First-principles data

strontium orthogermanate (P2_1/c, no. 14), silicon atom occupying a germanium lattice site, site fraction 1/4; r2SCAN; computed widest gap near the Fermi level: 4.625 eV; computed gap between filled and empty levels: 4.625 eV
Hf6PtSn (Pm-3, no. 200), iridium atom occupying a platinum lattice site, site fraction 1/4; HSE06; density of states within about 0.4 eV of the Fermi level: 0.663 states/eV per atom
Na5H4F (R-3m, no. 166), neutral sodium self-interstitial, 30-atom host supercell; HSE06 (remark: doubtful); computed widest gap near the Fermi level: 3.886 eV; net spin moment of the cell: 0.500 μB; largest spin moment on one atom: 0.024 μB
SrCa2Zn2 (C2/m), Na substituting for Sr, 1 in 5; HISS; density of states within about 0.4 eV of the Fermi level: 0.657 states/eV per atom
Mg3Al13 (Amm2, no. 38), neutral aluminum vacancy defect (site 7 of 7), 32-atom host supercell; PBEsol (remark: doubtful: the k-mesh, or the interpolation on it, may be too coarse); density of states within about 0.4 eV of the Fermi level: 0.374 states/eV per atom
Pd7Cu5, slab cut parallel to the (100) plane, approximately 7 Å in thickness, {10-10}-oriented in the parent hexagonal frame, lithium in place of the outermost copper; HSE06; computed band gap: 0.0 eV
beta-molybdenum digermanide, aluminum atom occupying a germanium lattice site, site fraction 1/18; PBEsol; density of states within about 0.4 eV of the Fermi level: 0.277 states/eV per atom
(10-10)-oriented La3Rh2NiSn3 surface (P-62m, no. 189), 12.9 Å thick film; PBEsol; surface energy: 1.2 J/m2
Zr7C2N5 (P-1), S substituting for N (site 1 of 3), 1 in 10; r2SCAN+D3(BJ); density of states within about 0.4 eV of the Fermi level: 0.295 states/eV per atom
Zr5Ge3N (P6_3/mcm, no. 193), carbon atom occupying a nitrogen lattice site, site fraction 1/4; optB88-vdW; density of states within about 0.4 eV of the Fermi level: 0.481 states/eV per atom
Tl3TeO3F3 (R3, no. 146), cadmium atom occupying a thallium lattice site (next to 3 F and 3 O), site fraction 1/9; r2SCAN; lattice constant a: 6.129 Å; lattice constant c: 16.94 Å; mean distance from the doped site to its 6 nearest neighbours: 2.260 Å; change in volume per atom: -3.936 %
(11-20)-oriented ordered In0.6Al0.4Sb surface (R3m, no. 160), 6.8 Å thick film; HSE06; computed smallest direct gap: 0.945 eV